DFT results

* tungsten dinitride [No. 227], sulfur-for-nitrogen substitution, on 1 of 16 sublattice sites: r²SCAN substitution energy 0.32 eV
* In2AlAs2Sb [I-4m2], Si substituting for As, 1 in 10: PET-MAD-S 1.6 (machine-learned potential) substitution energy 1.48 eV
* RaPdO2 [No. 63], selenium-for-oxygen substitution, on 1 of 16 sublattice sites: HSE06 substitution energy 1.49 eV
* hexagonal yttrium disilicide, lithium-for-silicon substitution, on 1 of 16 sublattice sites: optB88-vdW (remark: doubtful: it includes the strain energy of another functional's geometry) substitution energy -1.31 eV
* MgV2O4 [No. 141], indium-for-magnesium substitution, on 1 of 4 sublattice sites: GGA-PBEsol (remark: not the ground state) substitution energy 4.03 eV
* Ag5Al3 [No. 160], silicon-for-aluminum substitution (site 1 of 3), on 1 of 12 sublattice sites: PET-OMat-S (machine-learned potential) substitution energy 0.59 eV
* Ca3PdAl3Ge2 [No. 157], arsenic-for-germanium substitution, on 1 of 6 sublattice sites: GGA-PBEsol substitution energy -0.94 eV
* Ge8SSe3Te4 [Pm], P substituting for Te (site 4 of 4), 1 in 8: rVV10 substitution energy 0.84 eV